Simulation summary

H2_ad → 2 H_ad on Mo(111) | harmonic transition-state theory on RPBE//rev-vdW-DF2 | log10 k_fwd (s⁻¹) at 200 °C: 12.6 | log10 k_fwd (s⁻¹) at 300 °C: 12.6 | log10 k_fwd (s⁻¹) at 400 °C: 12.7 | log10 of the backward rate constant in site⁻¹ s⁻¹ at 300 °C and unit coverages: 4.7 | log10 of the reaction probability per gas-surface collision at 300 °C: -1.8
the reaction SiI3CH2CHCH2* → CH2CHCH2* + SiI3* on Co/Si-terminated CoSi(100) | rev-vdW-DF2 (remark: a lower path, on which other bonds change too, may exist) | C–Si distance in the transition state, breaking bond: 2.40 Å | magnitude of the imaginary vibrational wavenumber at the saddle point, slab kept rigid: 380 cm⁻¹ | net Bader charge on the adsorbate in the activated complex: -0.44 e | ZPE correction to the forward barrier: -0.06 eV
isolated system of one neutral lithium atom and one neutral iodine atom, energies in the center-of-mass system, collision at zero impact parameter, lowest state found | scalar-relativistic MP2 (remark: not checked against measurements) | apsis of the collision at 1000 eV: 0.3396 Å | apsis of the collision at 3000 eV: 0.2061 Å
gas-phase reaction [ZnBr2]2 → 2 ZnBr2 | a collision-limit estimate on ωB97M-V//PBE0-D3(BJ) (remark: not checked against measurements) | maximum possible log10 k∞ at 200 °C, k∞ in s⁻¹: 7.6 | maximum possible log10 k∞ at 300 °C, k∞ in s⁻¹: 9.1 | maximum possible log10 k∞ at 400 °C, k∞ in s⁻¹: 10.3
cubic Pb in Fm-3m, (9 -1 1) surface plane, miscut from (100), without reconstruction | DFT (PBEsol) (remark: not checked against measurements) | specific surface energy: 0.45 J m-2
bixbyite In2O3 in Ia-3, complex formed by N incorporated on the O sublattice and Si incorporated on the In sublattice, charge 0, C1 symmetry, local vibrational mode: the 6th highest of 7 found about its light atoms, in a phonon gap | r2SCAN meta-GGA (remark: the structure may be metastable in r2SCAN) | fraction of the mode's kinetic energy on one In atom 2.21 Å from the defect N atom: 0.03 | fraction of the mode's kinetic energy on a nearby O atom: 0.03 | fraction of the mode's kinetic energy on one In atom 2.20 Å from the defect N atom: 0.02
gaseous AlCl2(PH3)⁺, singlet, cation of: dichloro(phosphine)aluminium | ωB97X-D3(BJ) | r(Al-Cl) (center to ligand): 2.032 Å | r(Al-P): 2.407 Å | bond angle ∠(Cl–Al–Cl): 138 degrees | Cl-Al-P bond angle (min.): 110 degrees | θ_max(Cl–Al–P): 112 degrees
the gas-phase dissociative ionization e⁻ + HOCO → CO2 + H⁺ + 2 e⁻, parent molecule: hydroxyformyl radical | ωB97M-V//ωB97X-D3(BJ) (remark: not checked against measurements) | Eth (thermochemical, 0 K): 13.41 eV
ZnSe, H in an interstitial position, in the lowest-energy configuration along its migration path | DFT (PBEsol) (remark: not checked against measurements) | relaxation volume (charge state +1, electron reservoir at the VBM): 14.9 Å^3 | defect relaxation volume in charge state +1 at EF = E_CBM: 24.7 Å^3
amorphous multicomponent oxide with In, Ga and Zn cations in a mole ratio of 1:2:1, Zn atom (with a share of the trapped electrons; neighbours O at 1.98, 2.12 and 2.18 Å; nearest metal Zn at 2.47 Å; 3.6 Å from the defect) at interstitial H (charge -1; as a hydroxyl; nearest metals Ga at 2.5 Å, Ga at 2.6 Å, Ga at 2.6 Å, In at 2.7 Å and Ga at 3.4 Å) | r2SCAN meta-GGA (remark: such values missed their lab check; a learned potential made the glass; metals trap two of the electrons, and in HSE06 such forms are almost never as stable as charge +1; includes a lasting rearrangement of the glass; the sign means little, as η is near 1) | C_Q(⁶⁷Zn): 27.5 MHz | ηQ: 0.87
hexagonal YZnSn in P63/mmc, crystal structure from r2SCAN | r²SCAN+SOC + Boltzmann transport with a constant mean free path (remark: not checked against measurements) | orbital MR (B ⊥ I, Bλ = 100 T nm, three-axis average): 2.8 % | orbital MR (B ⊥ I, Bλ = 1000 T nm, three-axis average): 61 % | orbital Δρ∥/ρ0 averaged over three axes at Bℓ = 100 T·nm: 0.37 % | orbital Δρ∥/ρ0 averaged over three axes at Bℓ = 1000 T·nm: 4.4 %
amorphous Al2O3 surface with an OH density of 7.2 nm⁻², MoOCl4 adsorbed on a full inhibitor layer of ethanol (bound by EtOH + OH* → C2H5O* + H2O; 5.4 per nm²), less one molecule per cell,, in-plane cell area 1.11 nm² | rev-vdW-DF2//r²SCAN+rVV10 (remark: not checked against measurements; one patch of a glass that a learned potential made; the slab has a lower form) | non-dissociative adsorption energy (negative if bound): -0.78 eV
Si(111), with one H on each top Si atom, then modified (H replaced by F: 2.6 per nm²), recoil ejection of SiF from the surface, kick along the outward normal to the group SiF as a whole, which has 3 Si-Si bonds to the surface and whose Si lies 1.62 Å below the highest atom, 1.15 nm² cell at 0 K | r2SCAN meta-GGA | mean length of its Si-Si bonds to the surface (before the kick): 2.35 Å | Si-F bond length within the group (before the kick): 1.62 Å | initial net Bader charge of the group: -0.18 e
tetragonal P42/nmc ZrO2 co-doped with La on 12.5% of cation sites and F on 6.25% of anion sites, relaxed lattice parameters and positions (zero stress), one Zr28La4O60F4 SQS, no configurational averaging | HSE06 on r²SCAN+rVV10 geometries (remark: not checked against measurements; the tetragonal cell is distorted, and is tetragonal only on average) | calculated Eg (counting any defect levels): 5.58 eV
cubic AlAs in F-43m, (111) coherent twin boundary, rotational twin, 2% biaxial compressive strain in-plane | HSE06 on r²SCAN geometries | electron potential-energy step across the fault, towards the cation face: 0.018 eV
underdense amorphous InGaZnO4 of density 4.75 g/cm³, Zn atom (bonded to 3 O; 3.06 Å from the defect) at an O vacancy holding one H (charge -1; as H on metal; the missing O was bonded to 1 In and 2 Ga; nearest metals Ga at 1.6 Å, Ga at 1.8 Å, In at 2.3 Å, Zn at 3.2 Å and Zn at 3.2 Å) | r2SCAN meta-GGA (remark: such values missed their lab check; a learned potential made the glass; metals trap two of the electrons, and in HSE06 such forms are almost never as stable as charge +1) | C_Q(⁶⁷Zn): 48.0 MHz | ηQ: 0.28
gaseous OsO3F⁺, singlet, cation of: fluorotrioxoosmium | ωB97X-D3(BJ) | Hirshfeld partial charge on osmium: 1.22 e | net charge on each O atom from Hirshfeld population analysis: -0.06 e | Hirshfeld partial charge on fluorine: -0.04 e
bare (100)-oriented TiN relative to amorphous Si3N4 with surface group densities of 4.3 nm⁻² for NH2 and 4.3 nm⁻² for NH, initial uptake of SiH3(NSi2H6) with no inhibitor, 10 Pa precursor partial pressure | transition-state theory on rev-vdW-DF2//r²SCAN+rVV10 (no better than guessing on published processes) (remark: this method missed its lab check on sticking probabilities; first steps on ideal surfaces, not a film's selectivity; one patch of a glass that a learned potential made; the limits are for a further step that takes 1 s or no time; the slab has a lower form; this approach missed its lab check on selectivity; uptake on Si3N4 may be too low; uptake on TiN(100) may be too high) | lower limit of the base-10 logarithm of the rate of uptake on TiN(100) relative to that on Si3N4 at 250 °C: 7.0 | lower limit of the base-10 logarithm of the rate of uptake on TiN(100) relative to that on Si3N4 at 350 °C: 5.6 | upper bound of the log10 uptake-rate ratio of TiN(100) to Si3N4 at 250 °C: 9.0 | upper bound of the log10 uptake-rate ratio of TiN(100) to Si3N4 at 350 °C: 8.4
h-BN-like GaN with 33.3% In substitution on the cation sublattice, layers constrained to be planar, epitaxial constraint: wurtzite-phase (0001), biaxial strain -1%, single quasirandom configuration, Ga32In16N48 | HSE06 on r²SCAN+rVV10 geometries (remark: not checked against measurements) | ΔE relative to the wurtzite film: 563.1 meV per formula unit
amorphous multicomponent oxide with In, Ga and Zn cations in a mole ratio of 2:1:2, O atom (bonded to 2 In and 2 Zn; 3.56 Å from the defect) at interstitial H (charge -1; as a hydroxyl; nearest metals Zn at 2.6 Å, In at 2.7 Å, In at 2.7 Å, Zn at 2.9 Å and In at 2.9 Å) | LAK on r²SCAN geometries (remark: such values missed their lab check; a learned potential made the glass; it may ionize in a larger cell; metals trap two of the electrons, and in HSE06 such forms are almost never as stable as charge +1; the sign means little, as η is near 1) | ¹⁷O quadrupole coupling constant (C_Q): 1.67 MHz
B4 ZnO with 2.08% Se occupancy of the anion site, supercell of Zn48O47Se, σij = 0 for all components | DFT-LDA (remark: not checked against measurements) | a-axis lattice constant: 3.201 Å | unit-cell parameter c: 5.177 Å
amorphous Ga2O3, O atom (of a hydroxyl; neighbours Ga at 1.90 Å (which has 5 O), Ga at 2.01 Å (6 O); H at 0.969 Å; 0.97 Å from the defect) at interstitial H (charge +1; as a hydroxyl; nearest metals Ga at 2.3 Å, Ga at 2.6 Å, Ga at 2.7 Å, Ga at 2.8 Å and Ga at 2.9 Å) | LAK ΔSCF on r²SCAN geometries (remark: a learned potential made the glass; includes a lasting rearrangement of the glass; without the cell's charged background, about 0.2 eV higher per unit of positive charge) | XPS chemical shift ΔEb of the O 1s level relative to its mean in the defect-free film: 1.51 eV
gaseous BMe3(NH3), name: amminetrimethylboron | ωB97X-D3(BJ) | Hirshfeld partial charge on boron: 0.06 e | q_Hirshfeld per Me ligand: -0.15 e | ammine ligand charge (Hirshfeld): 0.39 e
a-Si3N4 surface bearing 4.3 NH2 groups and 4.3 NH groups per nm², MoO2Cl2 adsorbed on a full inhibitor layer of HCOOH (bound by HCOOH + NH2* → CHO2* + NH3; 4.3 per nm²), supercell area 1.16 nm², p_gas = 10 Pa | transition-state theory on optB88-vdW//r²SCAN+rVV10 (remark: not checked against measurements; one patch of a glass that a learned potential made; the slab has a lower form; with estimated vibrations) | log10 of the equilibrium fractional coverage by the intact molecule at 400 °C, ignoring reactions: -7.1
aqueous cleavage of the Si-H bond of Si(AsH2)(SiH3)(OH)-H (a cluster model of silicon with arsenic) by HF2⁻, with 3 extra explicit water molecules and 1 M etchant, via an associative route | ωB97M-V/SMD//B3LYP-D4 (remark: this method missed its lab check) | gas-phase electronic contribution to ΔG‡ at 25 °C: -82.8 kJ mol⁻¹ | continuum solvation correction ΔΔG_solv to the free-energy barrier at 25 °C: 81.9 kJ mol⁻¹ | zero-point energy contribution to the Gibbs free energy of activation at 25 °C: 2.7 kJ mol⁻¹ | thermal enthalpy correction to ΔG‡ (excluding ZPE) at 25 °C: -0.6 kJ mol⁻¹ | -TΔS term in the Gibbs free energy barrier at 25 °C: 55.9 kJ mol⁻¹
the aqueous cleavage of the Si-O bond of Si(OH)F2-OSiH3 (a cluster model of SiO2) by water (helped by HF), 3 further explicit waters, etchant at 1 mol/L, an alternative to the lowest path found, associative path | ωB97M-V/SMD//B3LYP-D4 (remark: this method missed its lab check) | free energy of activation ΔG_act (25 °C, max. rise from reactants or any prior minimum): 53.1 kJ mol⁻¹
amorphous multicomponent oxide with In, Ga and Zn cations in a mole ratio of 3:1:1, O atom (neighbours Zn at 1.93 Å (which has 4 O), Zn at 1.94 Å (4 O), Zn at 1.96 Å (4 O), In at 2.09 Å (5 O); 2.98 Å from the defect) at an O vacancy (charge +2; the missing O was bonded to 2 In and 2 Zn; nearest metals Zn at 2.2 Å, Zn at 2.7 Å, In at 2.9 Å, Ga at 3.1 Å and Ga at 3.1 Å) | r²SCAN with a full core hole (remark: such values missed their lab check; a learned potential made the glass) | ΔE_onset (O K-edge XAS, relative to the same atom without the defect): -0.23 eV | centre-of-gravity shift of the O K-edge absorption spectrum with respect to the same atom in the defect-free cell: 0.15 eV
gas-phase dissociation GeMe3(SiH3) → GeMe2(SiH3) + CH3 | r²SCAN-D4//ωB97X-D3(BJ) (remark: not checked against measurements) | D_0: 3.02 eV
cubic PtAl2 in Fm-3m, (221) surface plane, outer planes as cut: Al2/Pt/Al2/Pt at depths of 0.0/0.5/1.0/1.5 Å | RPBE//rev-vdW-DF2 (remark: not checked against measurements; the surface reconstructs far from this termination) | work function Φ: 4.00 eV
the reaction CH3NCH2* → CH3NCH* + H* on Si-terminated C49-TiSi2(021) (axes a < c < b) | harmonic transition-state theory on rev-vdW-DF2 (remark: this method missed its lab check on barriers) | log10 k_fwd (s⁻¹) at 200 °C: 8.3 | log10 k_fwd (s⁻¹) at 300 °C: 9.2 | log10 k_fwd (s⁻¹) at 400 °C: 9.7 | log10 of the backward rate constant in site⁻¹ s⁻¹ at 300 °C and unit coverages: 6.5 | log10 of the reaction probability per gas-surface collision at 300 °C: 0.0
a free-standing (001) film of 6 cation layers cut from polar orthorhombic (Pca21) HfO2, polar axis c, with 1 × (OH⁻ added on the positive face and H⁺ added on the negative face) per 26 Å² cell | PBEsol on r²SCAN+rVV10 geometries (remark: not checked against measurements; sensitive to the arrangement of H) | vacuum level on the side the polarization points toward minus that on the opposite side: 0.11 eV
W in Im-3m, jump of one solute Ga atom into a neighboring W vacancy, 2.74 Å jump with fractional vector 0.5, 0.5, 0.5 | DFT (PBEsol) (remark: not checked against measurements) | migration energy Em: 0.25 eV